{"formula": "BaLaPdSe₃", "sg": "Cmcm, No. 63", "xc": "r2SCAN+rVV10", "nearest neighbours (Pd–Se) [Å]": 2.54, "nearest neighbours (La–Se) [Å]": 2.96, "nearest neighbours (Ba–Se) [Å]": 3.24}
{"formula": "CeAg2TeO6", "sg": "R-3", "xc": "r2SCAN", "nearest neighbours (Te–O) [Å]": 1.93, "nearest neighbours (Ce–O) [Å]": 2.26, "nearest neighbours (Ag–O) [Å]": 2.33}
{"formula": "chursinite (Hg₃AsO₄)", "xc": "r2SCAN", "nearest neighbours (As–O) [Å]": 1.68, "nearest neighbours (Hg–O) [Å]": 2.17}
{"formula": "Y₃CoRu₂", "sg": "P4/mmm, No. 123", "xc": "r2SCAN", "nearest neighbours (Y–Ru) [Å]": 2.92, "nearest neighbours (Y–Co) [Å]": 2.94}
{"formula": "ScPt2In", "sg": "P4/mmm", "xc": "r2SCAN", "nearest neighbours (Sc–Pt) [Å]": 2.85, "nearest neighbours (Pt–In) [Å]": 2.86}
{"formula": "C₁₁H₇BF₉N₃", "sg": "P2₁, No. 4", "xc": "r2SCAN+rVV10", "nearest neighbours (C–H) [Å]": 1.08, "nearest neighbours (C–N) [Å]": 1.30, "nearest neighbours (C–F) [Å]": 1.33, "nearest neighbours (C–C) [Å]": 1.38, "nearest neighbours (B–F) [Å]": 1.39}
{"formula": "RbK₂CrF₈", "sg": "P2/m, No. 10", "xc": "r2SCAN+U", "nearest neighbours (Cr–F) [Å]": 1.81, "nearest neighbours (F–F) [Å]": 2.00, "nearest neighbours (K–F) [Å]": 2.56, "nearest neighbours (Rb–F) [Å]": 3.04}
{"formula": "RbBeScS3", "sg": "Cmcm", "xc": "r2SCAN", "nearest neighbours (Be–S) [Å]": 2.09, "nearest neighbours (Sc–S) [Å]": 2.57, "nearest neighbours (Rb–S) [Å]": 3.35}
{"formula": "Ba3Pb2BiO9", "sg": "P-1", "xc": "r2SCAN", "nearest neighbours (Bi–O) [Å]": 2.14, "nearest neighbours (Pb–O) [Å]": 2.16, "nearest neighbours (Ba–O) [Å]": 2.71}
{"formula": "K2AcPuTe4", "sg": "P2/m", "xc": "r2SCAN+rVV10", "nearest neighbours (Pu–Te) [Å]": 3.18, "nearest neighbours (Ac–Te) [Å]": 3.31, "nearest neighbours (K–Te) [Å]": 3.47}
{"formula": "RaNbF₆", "sg": "C2/m, No. 12", "xc": "r2SCAN", "nearest neighbours (Nb–F) [Å]": 1.97, "nearest neighbours (Ra–F) [Å]": 2.83}
{"formula": "Cu₂Fe₃P₆TeO₂₄", "sg": "P1, No. 1", "xc": "r2SCAN+U", "nearest neighbours (P–O) [Å]": 1.49, "nearest neighbours (Cu–O) [Å]": 1.89, "nearest neighbours (Fe–O) [Å]": 1.90, "nearest neighbours (Te–O) [Å]": 1.90}
{"formula": "NiMn2S4", "sg": "Fd-3m", "xc": "r2SCAN", "nearest neighbours (Ni–S) [Å]": 2.20, "nearest neighbours (Mn–S) [Å]": 2.41}
{"formula": "(H₃O)(HF)₃F", "sg": "P1̄, No. 2", "xc": "r2SCAN+rVV10", "nearest neighbours (H–F) [Å]": 0.97, "nearest neighbours (O–H) [Å]": 0.99}
{"formula": "SrPd₂Al₂", "sg": "I4/mmm, No. 139", "xc": "r2SCAN", "nearest neighbours (Pd–Al) [Å]": 2.53, "nearest neighbours (Sr–Pd) [Å]": 3.31}
{"formula": "PbPa2F11", "sg": "Ibam", "xc": "r2SCAN", "nearest neighbours (Pa–F) [Å]": 2.14, "nearest neighbours (Pb–F) [Å]": 2.54}